Simulation summary

## methylated a-SiO2 (SiOCH model) with 2.8 Si-CH3 and 1.4 OH per nm², reaction O-H* + Ru(EtCp)2 → O-Ru(EtCp)* + EtCpH (Ru(EtCp)2 = bis(ethylcyclopentadienyl)ruthenium) at a full inhibitor layer of (dimethylamino)dimethyl(octyl)silane (bound by SiMe2(nOct)(NMe2) + H* → SiC10H23* + C2H7N; 0.7 per nm²), surface cell area 1.45 nm²
r2SCAN+rVV10 results
remark: one patch of a glass that a learned potential made; the slab may have a lower form
Bader charge of the reacting O atom at the transition state: -1.45 e
Bader charge of the reacting H atom at the transition state: 0.42 e
Bader charge of the reacting Ru atom at the transition state: 0.79 e
Bader charge of the reacting C atom at the transition state: -0.19 e

## OH-terminated amorphous HfO2 (6.7 OH nm⁻²), reaction O-H* + HfI4 → O-HfI3* + HI at a full inhibitor layer of (dimethylamino)trimethylsilane (bound by SiMe3(NMe2) + H* → SiC3H9* + C2H7N; 2.5 per nm²), less one molecule per cell,, surface cell area 1.19 nm²
r2SCAN+rVV10 results
remark: one patch of a glass that a learned potential made
Bader charge of the reacting O atom at the transition state: -1.27 e
Bader charge of the reacting H atom at the transition state: 0.25 e
Bader charge of the reacting Hf atom at the transition state: 2.36 e
Bader charge of the reacting I atom at the transition state: -0.29 e

## OH-terminated amorphous Al2O3 (7.2 OH nm⁻²), reaction O-H* + MoCp2H2 → O-MoH2(C5H5)* + CpH (MoCp2H2 = bis(cyclopentadienyl)dihydridomolybdenum) at a full inhibitor layer of acetic acid (bound by AcOH + OH* → C2H3O2* + H2O; 5.4 per nm²), less one molecule per cell,, surface cell area 1.11 nm²
r2SCAN+rVV10 results
remark: an unconfirmed saddle; one patch of a glass that a learned potential made; the reference layer relaxed to a lower form; the slab has a lower form
Bader charge of the reacting O atom at the transition state: -1.37 e
Bader charge of the reacting H atom at the transition state: 0.44 e
Bader charge of the reacting Mo atom at the transition state: 1.56 e
Bader charge of the reacting C atom at the transition state: -0.20 e